Calculations on an ordered monolayer of the amine C12H27N (R-NH2 → RNH2*, R = dodecyl) on bare tetragonal SrTiO3(001), SrO-ended (3.3 molecules per nm², 1 per cell) with rev-vdW-DF2 (remark: this kind of calculation missed its lab check; such changes were mostly too negative) yield a change in work function after coating, taken as the vacuum-level step with band bending neglected of 0.19 eV.